DFT results

crystal; system; theory; remark; result
Si vacancy defect near the (001) Si/HfO₂ interface; Si side of interface 1 (upper Si(001) face adjoining HfO₂), depth 1.7 Å, site with 4 Si neighbors; HSE06; "one site in one model; the defect moves or rebonds away from this site; includes a wider rearrangement of the stack; not converged with the cell's size; this method missed its lab check"; "E(+1/0) − EV, with EV of Si 0.14 eV; trap level depth Ec − Et for the +1/0 transition, relative to Ec of silicon 0.99 eV; ε(+1/0) − E_VBM, a-HfO₂ 2.33 eV; energy from the +1/0 transition level up to the amorphous HfO₂ CBM 3.23 eV"
Si dangling bond (backed by two O and one Si) with B in place of the Si near the interface of SiO2 on Si(111); within non-crystalline SiO₂, 1.4 Å from interface no. 1; HSE06; "one site in one model; one charge is only metastable; includes a wider rearrangement of the stack; its depth differs with its charge; this method missed its lab check"; E(+2/0) − EV, with EV of Si -0.80 eV
near-interface Si vacancy, HfO₂/SiO₂ on (110) Si; Si side of interface 1 (upper Si(110) face adjoining SiO₂), depth 2.8 Å, site with 4 Si neighbors; r2SCAN; "one site in one model; one charge is only metastable; the same calculation in HSE06 missed its lab check"; "E(0/-1) − EV, with EV of Si 1.11 eV; E(0/-2) − EV, with EV of Si 1.03 eV; E(-1/-2) − EV, with EV of Si 0.95 eV"